DFT results

Q: What does transition-state theory on optB88-vdW//r2SCAN+rVV10 (no better than guessing on published processes) give for the initial uptake of MoCl5 after the inhibitor (dimethylamino)trimethylsilane (100 Pa; a full layer wherever it stays) on bare Mo(110) versus amorphous Si3N4 with 4.3 F and 4.3 NH per nm² (precursor at 10 Pa) (remark: r2SCAN+rVV10 missed its lab check on sticking probabilities; first steps on ideal surfaces, not a film's selectivity; one patch of a glass that a learned potential made; the limits are for a further step that takes 1 s or no time; the slab has a lower form; this approach missed its lab check on selectivity; uptake on Mo(110) may be too high)?
A: The lower limit of log10 of the uptake rate on Mo(110) over that on fluorinated Si3N4 (250 °C) is 0.2, the lower limit of log10 of the uptake rate on Mo(110) over that on fluorinated Si3N4 (400 °C) is 0.8, the lower limit of log10 of the uptake rate on Mo(110) over that on fluorinated Si3N4 (550 °C) is 1.4, the upper limit of log10 of the uptake rate on Mo(110) over that on fluorinated Si3N4 (250 °C) is 3.1, the upper limit of log10 of the uptake rate on Mo(110) over that on fluorinated Si3N4 (400 °C) is 3.4 and the upper limit of log10 of the uptake rate on Mo(110) over that on fluorinated Si3N4 (550 °C) is 3.5.